Calculated properties

aluminum nitride (AlN), point defect Cr<sub>i</sub>, at the energy minimum of the migration path; DFT (r2SCAN) (remark: a rival form or path lies close; the supercell may bias an open shell's anisotropy; not checked against measurements); algebraically smallest eigenvalue of P<sub>ij</sub>, the elastic dipole tensor, in the +3 charge state with E<sub>F</sub> at the valence-band edge (positive if the crystal expands): 6.2 eV; median eigenvalue of P<sub>ij</sub> for q = +3 and E<sub>F</sub> = E<sub>v</sub> (positive = lattice expansion): 7.4 eV; most positive principal value of the elastic dipole tensor for charge state +3, Fermi level pinned at the VBM (positive for an expansive defect): 26.7 eV
monoclinic gallium oxide, point defect C<sub>i</sub>, at the energy minimum of the migration path; DFT (r2SCAN) (remark: a rival form or path lies close; not checked against measurements); algebraically smallest eigenvalue of P<sub>ij</sub>, the elastic dipole tensor, in the +4 charge state with E<sub>F</sub> at the valence-band edge (positive if the crystal expands): 9.3 eV; median eigenvalue of P<sub>ij</sub> for q = +4 and E<sub>F</sub> = E<sub>v</sub> (positive = lattice expansion): 17.7 eV; most positive principal value of the elastic dipole tensor for charge state +4, Fermi level pinned at the VBM (positive for an expansive defect): 22.8 eV